orthorhombic zirconium titanium oxide (ZrTi3O8) (C222) | rev-vdW-DF2 | electron band mass: 0.66 m₀
tetragonal magnesium tin oxide (MgSn5O6) (P4mm), +1.6% biaxial strain in the (001) plane, other dimensions held | r2SCAN+D3(BJ) | electron band mass: 0.39 m₀
rhombohedral zinc chloride (R-3m) | LDA+U | electron band mass: 0.34 m₀
Ga2Al2SbAs3 (Fmm2), +1.8% shear strain between [001] and [010] | PBEsol | electron band mass: 0.13 m₀
monoclinic AuSbV2O7 (C2), -1.5% biaxial strain in the (001) plane | LDA+U (remark: doubtful) | electron band mass: 1.87 m₀
HfGeO4 (P-4m2) | vdW-DF-C09 | electron band mass: 0.25 m₀
GaIn3Se3S, freestanding sheet, +1.2% biaxial strain in its plane | PBE | electron band mass: 0.18 m₀
monoclinic ZnAg2C4N4S4 (C2/c), -1.5% uniaxial strain along [100] | PBEsol (remark: doubtful: the result may have an error that comes from the set-up or the analysis) | electron band mass: 1.17 m₀
Hf2SiGeO8 (I-4) | RPBE | electron band mass: 1.25 m₀
Si3C5 (P-43m) | r2SCAN | electron band mass: 0.64 m₀
monoclinic mercurous sulfate (P2/c) | r2SCAN+rVV10 | electron band mass: 0.38 m₀
Sc2InGaO6 (R3) | GLLB-SC | electron band mass: 0.50 m₀